* Ag10P2S8I3Cl (space group Cm): DFT (PBE) energy of mixing from Ag5PS4Cl2 and Ag5PS4I2 in the Amm2 structure -0.806 meV/atom